Compound & Symmetry & System & Functional & Remark & Result \\
\hline
trigonal Pb$_{2}$Cd$_{3}$SnS$_{6}$ & No. 156 & - & PET-OMat-S (machine-learned potential) & - & E$_{f}$ -0.49 eV atom⁻¹ \\
monoclinic C$_{10}$H$_{6}$Ga$_{2}$F$_{4}$N$_{4}$ & No. 12 & - & SCAN0 & - & theoretical band gap E$_{g}$ 5.84 eV \\
Mg6RuS6O2 & I4/mmm & - & r2SCAN meta-GGA & - & V/N 16.8 Å3/atom \\
β1-potassium hexafluorouranate(IV) & - & - & DFT (PBEsol) & - & G$_{VRH}$ 21.45 GPa; E$_{Hill}$ 56.15 GPa; highest spin moment of any atom 1.671 Bohr magnetons; ν$_{VRH}$ 0.309; v$_{L}$ (polycrystal) 3.851 km s⁻¹; transverse sound velocity v$_{t}$ of the polycrystalline aggregate 2.025 km s⁻¹ \\
Pt2ZnGe2 & P-3m1 & at 2 GPa & r2SCAN meta-GGA & - & cell length a 4.306 Å; c 5.155 Å; density 12.05 g/cm^3; mean nearest-neighbor separation 2.536 Å; smallest first-neighbour distance of platinum 2.503 Å; longest center-to-vertex distance in the Pt coordination polyhedron 2.665 Å \\
orthorhombic Ni$_{5}$Cu$_{7}$ & No. 65 & - & r2SCAN meta-GGA & doubtful & K$_{0}$ 186 GPa \\
NbMo2Pt2Ga6 & Cm & - & PET-OMat-S (machine-learned potential) & - & V/N 15.9 Å3/atom \\
β-wolfram & - & -0.5% uniaxial strain along [110] & MS1 & - & ΔE vs. the undeformed cell 0.461 meV atom⁻¹; longitudinal stress in uniaxial tension (+) or compression (−) -1.698 GPa \\